Simulation summary

HSE06 (partly with r²SCAN force constants) + T-matrix and Boltzmann transport gives Se on P's site in zinc-blende InP (space group F-43m) (charge +1, no free-carrier scattering) (remark: the same calculation in r2SCAN missed its lab check on dopants that give free carriers; the defect's scattering is probably a little low) a κ_lat(300 K) at a defect concentration of 1×10¹⁷ cm⁻³ of 71.6 W/(m K), a phonon heat conductivity for 1 × 10¹⁸ defects per cubic centimetre at 300 K of 70.4 W/(m K), a k_L (300 K, defect conc. 1e19 cm⁻³) of 62.0 W/(m K), a lattice contribution to the thermal conductivity at 300 K with 1 × 10²⁰ defects per cm³ of 38.1 W/(m K) and a phononic thermal conductivity at 300 K with 1 × 10²¹ defects per cubic centimetre of 17.4 W/(m K).